Computed values

According to r2SCAN, UPt<sub>6</sub>Al (space group Cmmm, No. 65) has a formation energy of -0.76 eV per atom.

According to HSE06, KErS2 (space group R-3m) (remark: 4f levels left out) has a calculated least direct gap of 4.13 eV.

According to HSE06, KSbTe (space group P2<sub>1</sub>/m, No. 11) has a calculated least direct gap of 0.27 eV and a calculated band gap with spin-orbit coupling of 0.13 eV.

According to r2SCAN, Ti<sub>3</sub>Sn<sub>2</sub>O<sub>8</sub> (space group R32, No. 155) has a formation energy of -2.67 eV per atom.